First-principles data

When H2O* + F* -> HF* + OH* on Pt (111) is calculated with RPBE//rev-vdW-DF2 (remark: not checked against measurements), the reaction energy with each species adsorbed separately is 0.08 eV.
We ran r²SCAN+rVV10 on rev-vdW-DF2 geometries on an ordered monolayer of the phosphonic acid C8H19O3P (R-PO(OH)2 → RPO3H* + ½ H2, R = octyl) on bare tetragonal W2N(001), of the β-Mo2N type (3.64 molecules per nm², 2 per cell) (remark: not checked against measurements; the uncoated surface has a lower, rebuilt form) and found that its ΔE_rxn per molecule (vs uncoated surface + gas, negative if favourable) is -4.38 eV.
We ran r2SCAN on one B atom captured by the Al monovacancy in Ta2AlC (space group No. 194) (4 Al and 6 Ta around B, counting Al vacancy formation relative to pure Al, B chemical potential set by its α-rhombohedral phase) (remark: not checked against measurements) and found that its E_sol (no ZPE) is 2.58 eV.
When rock-salt Zn0.67Mg0.33O with 8.33% Sc substitution and 4.17% compensating cation vacancies (both per cation site) (cell and ions relaxed to zero stress, single Zn26Mg16Sc4O48 SQS cell) is calculated with HSE06 on r²SCAN+rVV10 geometries (remark: not checked against measurements), the VBM position with the wurtzite VBM as zero, anion-aligned is 0.23 eV and the CBM offset from the wurtzite phase with alignment at the anions is 0.73 eV.